First-principles data

At the r²SCAN+rVV10 level, Fe2S7Zr (space group Amm2, orthorhombic) shows a total magnetic moment per atom of 0.00 Bohr magnetons per atom.
At the r²SCAN level, CoIn2Te4 (space group Cm) shows a calculated minimum direct band gap of 0.64 eV.
At the r²SCAN level, Al10MgO16 (space group R3m, rhombohedral) shows a V/N of 9.3 Å^3/atom.
According to r²SCAN, CrNi2Ir (space group Pmmn) has a total magnetic moment per atom of 0.00 Bohr magnetons per atom.